Calculated properties

## CrRuIrGa, (110) film, about 10 Å thick, with Mn for the outermost Cr
PBEsol results
average nearest-neighbor distance: 2.502 Å
z_max − z_min of the atomic positions: 8.878 Å
nearest-neighbor distance between a substituted site and the rest of the film: 2.590 Å

## (10-11) intermetallic Ag7In6 surface [R-3m], d_slab = 14.4 Å
HSE06 results
remark: doubtful: it includes the strain energy of another functional's geometry
E_surf: 0.54 J/m2

## hafnium zirconium palladium sulfide (HfZrPdS6) [P1]
PET-MAD-S 1.6 (machine-learned potential) results
transverse sound velocity vt of the polycrystalline aggregate: 2.049 km s⁻¹
θD^el: 240.3 K

## intermetallic YIrZn4 [F-43m], neutral antisite Ir on the Y sublattice (Ir_Y), 24 atoms/cell
r2SCAN+rVV10 results
computed electronic gap between occupied and empty levels: 0.000 eV

## majindeite (Mg2Mo3O8)
PBEsol results
remark: doubtful: a label or description may not fit the structure that was computed
density of states N(E) averaged over approximately EF ± 0.4 eV: 0.078 states/eV per atom

## As1 Ba4 Bi2 H4 Mg4 Sb1 [Pm]
PBEsol results
formation energy: -0.72 eV/atom

## sodium thallium bromide (Na2Tl3Br5), (100) slab, approximately 13 Å thick, indexed in the unit cell of the ordered structure
PBEsol results
VBM depth below vacuum: 5.62 eV

## CdZn4Te5 [I-4], (100) surface, 14.6 Å film
r2SCAN results
EA: 3.86 eV

## (10-10) intermetallic CaLa2Ag6 surface [P6/mmm], d_slab = 7.1 Å
vdW-DF-cx results
work function Φ: 3.23 eV

## (11-20) intermetallic MgYPd4Sn2 surface [R-3m], d_slab = 9.2 Å
HSE06 results
computed E_gap: 0.00 eV

## IrCoNi2Al4 [I4mm], neutral Ni vacancy (14-fold site), 32-atom cell, from the pure elements
r2SCAN results
defect formation enthalpy ΔHf: 0.56 eV

## orthorhombic LaTaO4
PBEsol+SOC results
computed maximum bandgap in the neighbourhood of the Fermi energy: 3.317 eV
computed electronic gap between occupied and empty levels: 3.317 eV

## calcium copper arsenide (CaCu8As4) [I4/m], neutral interstitial Cu (Cu_i), 26-atom host supercell, chemical potentials taken from the elemental phases
LDA results
remark: doubtful: it includes the strain energy of another functional's geometry
defect formation enthalpy ΔHf: 0.51 eV

## Ag2 S3 Se1 Sn1 Sr1 [P1], substitutional In impurity at the Sn site (In_Sn), 1-in-4 replacement
r2SCAN results
computed maximum bandgap in the neighbourhood of the Fermi energy: 0.487 eV
computed electronic gap between occupied and empty levels: 0.000 eV

## Cu4 Ge1 Se6 Si1 Te2 Zn2 [Pm]
PBEsol0 results
computed E_gap: 1.41 eV

## (100) intermetallic Mg3WRh4 surface [I4/mmm], d_slab = 4.3 Å
r2SCAN+D3(BJ)-ATM results
work function Φ: 4.03 eV